diffusion Monte Carlo on cohesion (with LDA's fixed nodes) run on cubic Rb2Se finished: diffusion Monte Carlo cohesive energy = 2.71 eV/atom; vs expt.: cohesive energy 2.78 eV per atom (heats of formation)
diffusion Monte Carlo on cohesion (with LDA's fixed nodes) run on C1 Cs4 I3 N1 (space group Cm) finished: diffusion Monte Carlo cohesive energy = 3.55 eV/atom
diffusion Monte Carlo on cohesion (with LDA's fixed nodes) run on B2As (space group C2/m) finished: diffusion Monte Carlo cohesive energy = 5.15 eV/atom
diffusion Monte Carlo on cohesion (with LDA's fixed nodes) run on Al1 K1 Se4 Si1 (space group I222) finished: diffusion Monte Carlo cohesive energy = 3.88 eV/atom
diffusion Monte Carlo on cohesion (with LDA's fixed nodes) run on B3O3N (space group P63/mmc) finished: diffusion Monte Carlo cohesive energy = 6.62 eV/atom
diffusion Monte Carlo on cohesion (with LDA's fixed nodes) run on Ca1 Cl2 F12 (space group P-3) finished: diffusion Monte Carlo cohesive energy = 2.00 eV/atom
diffusion Monte Carlo on cohesion (with LDA's fixed nodes) run on Ca3 P2 (space group R-3c) finished: diffusion Monte Carlo cohesive energy = 3.69 eV/atom
diffusion Monte Carlo on cohesion (with LDA's fixed nodes) run on B4 F8 O5 Sb2 (space group P1) finished: diffusion Monte Carlo cohesive energy = 5.22 eV/atom